Computed values

Task: estimate the DFT-PBEsol result for La2AgAuSn4 [Amm2].
Answer: heat of formation -0.57 eV per atom

Task: estimate the SevenNet-0 (machine-learned potential) result for Ta$_{4}$Al$_{23}$ [P6$_{3}$/mmc].
Answer: heat of formation -0.17 eV per atom

Q: What does rev-vdW-DF2 give for InAlSb$_{2}$ [P6$_{3}$mc]?
A: The heat of formation is 0.04 eV per atom.

Q: What does DFT-PBEsol give for SrCu2BiF8 [P-1]?
A: The heat of formation is -2.29 eV per atom.